Computed values

amorphous Al2O3 with 7.2 OH per nm², reaction Mo(CO)6 → Mo(CO)5* + CO at a full inhibitor layer of methanethiol (bound by MeSH + OH* → CH3S* + H2O; 4.5 per nm²), 1.11 nm² cell by r2SCAN+rVV10 (remark: not checked against measurements; one patch of a glass that a learned potential made; the slab has a lower form) -> final-state energy with products adsorbed, relative to reactants at infinite separation 1.29 eV, reaction energy from the separated reactants to the separated products 1.45 eV
elementary step Ti(CH3C(CH2)CH3)F3* → TiF3* + CH3C(CH2)CH3* over γ-TiAl(110) with Al termination by rev-vdW-DF2 (remark: this method puts whole depositions too far uphill) -> reaction energy at infinite separation of the adsorbed species 0.30 eV
Rh(CH2CHCH2)3* + H* → Rh(CH2CHCH2)2* + CH3CHCH2* on Si-terminated RhSi(011) (MnP-type, b < a < c) by r2SCAN+rVV10//rev-vdW-DF2 (remark: this method puts whole depositions too far uphill) -> reaction energy at infinite separation of the adsorbed species -2.39 eV
a-HfO2 with a surface OH coverage of 6.7 per nm², reaction O-H* + Hf(NEtMe)4 → O-Hf(NEtMe)3* + HNEtMe (Hf(NEtMe)4 = tetrakis(ethylmethylamido)hafnium) at a full inhibitor layer of (dimethylamino)trimethylsilane (bound by SiMe3(NMe2) + H* → SiC3H9* + C2H7N; 2.5 per nm²), in-plane cell area 1.19 nm² by ωB97M-V//r2SCAN+rVV10 (remark: not checked against measurements; a surface atom is drawn up, over an unknown barrier; one patch of a glass that a learned potential made; other bonds change too) -> reaction energy from the separated reactants to the separated products 0.59 eV
*BHBr → *BBr + *H over Mo(110) by optB88-vdW//rev-vdW-DF2 (remark: not checked against measurements) -> reaction energy at infinite separation of the adsorbed species -0.04 eV
hydroxylated hexagonal La2O3(0001), with 10.0 OH per nm², reaction O-H* + O-Hf(NMe2)3* → (O)2Hf(NMe2)2* + HNMe2 (later ligand exchange; following O-H* + Hf(NMe2)4 → O-Hf(NMe2)3* + HNMe2; the grafted Hf is bonded to one O and two OH of the surface), 1.20 nm² cell by r2SCAN+rVV10 (remark: not checked against measurements) -> net reaction energy to the desorbed, separated products 0.25 eV, reaction energy to the adsorbed products, before desorption -0.48 eV, product desorption energy 0.73 eV
SiI2CH2CHCH2(ads) → SiICH2CHCH2(ads) + I(ads) on NiSi(010) (Ni/Si termination, b < a < c) by rev-vdW-DF2 (remark: not checked against measurements) -> reaction energy at infinite separation of the adsorbed species -0.31 eV
elementary step SiBr2Cl* + * → SiBr2* + Cl* on Mo5Si3(110) with Si termination by r2SCAN+rVV10//rev-vdW-DF2 (remark: not checked against measurements) -> reaction energy at infinite separation of the adsorbed species -0.92 eV
dissociation of adsorbed SiH2I2 into SiH2I* and I* on Si-terminated C54 TiSi2(111) by RPBE//rev-vdW-DF2 (remark: not checked against measurements; a pose with a barely broken bond is lower) -> reaction energy at infinite separation of the adsorbed species -0.84 eV
adsorbate reaction H2* + F* ⟶ HF* + H* on the (0001) surface of ruthenium by RPBE//rev-vdW-DF2 (remark: not checked against measurements) -> reaction energy at infinite separation of the adsorbed species -0.09 eV
Langmuir–Hinshelwood step Al(N(CH3)2)3* + TiCl4* → Al(N(CH3)2)3Cl* + TiCl3* on the Al-terminated Al3Ti(110) slab by r2SCAN+rVV10//rev-vdW-DF2 (remark: this method puts whole depositions too far uphill; may include the slab's own magnetism) -> reaction energy at infinite separation of the adsorbed species 0.49 eV
surface reaction SiHN(C(CH3)(NCH(CH3)2))(CH(CH3)2)(ads) → SiN(C(CH3)(NCH(CH3)2))(CH(CH3)2)(ads) + H(ads) on CoSi2(111) (Si termination) by r2SCAN+rVV10//rev-vdW-DF2 (remark: not checked against measurements) -> reaction energy at infinite separation of the adsorbed species -0.84 eV
fluorosilicate glass (SiOF) with 7 atomic percent fluorine (model composition Si36F8O68), reaction Si-F + HBr → Si-Br + HF of one molecule with one Si-F bond, lowest of all such bonds tested by PBE0-D3(BJ) on r2SCAN+rVV10 geometries (remark: the same calculation in r2SCAN+rVV10 missed its lab check on reaction energies; the glass is a bond-switching model) -> energy of reaction (referenced to the free gas and pristine glass, with the byproduct desorbed to the gas phase, negative when favorable) 0.33 eV
CH3C(CH2)CH3 ligand detachment from Rh(CH3C(CH2)CH3)(PF3)2* to give Rh(PF3)2* and CH3C(CH2)CH3* on the Al/Rh termination of RhAl(110) by r2SCAN+rVV10//rev-vdW-DF2 (remark: this method puts whole depositions too far uphill; a bond is so stretched that an adsorbate may be little more than its pieces) -> reaction energy at infinite separation of the adsorbed species -0.53 eV
reaction Ru(tmm)(CO)3* → Ru(tmm)(CO)2* + CO* on Ru/Si-terminated CsCl-type RuSi(110), tmm: trimethylenemethane by optB88-vdW//rev-vdW-DF2 (remark: this method puts whole depositions too far uphill) -> reaction energy at infinite separation of the adsorbed species -2.23 eV
MoO2Br2* → MoOBr2* + O* on the Si-terminated (10-11) surface of hexagonal MoSi2 by RPBE//rev-vdW-DF2 (remark: this method puts whole depositions too far uphill) -> reaction energy at infinite separation of the adsorbed species -0.56 eV